Calculated properties

[r²SCAN+rVV10 with HSE06 band edges] layered monoclinic germanium disulfide, germanium-site samarium, 4e site (0.17, 0.69, 0.78) (remark: 4f levels left out): trap level E_t − E_v (3+/1+) = 0.65 eV
[DFT-r2SCAN] LaIr4Ge2 (#136): Ir quadrupolar coupling magnitude = 196 MHz, highest Ir NQR frequency = 98.3 MHz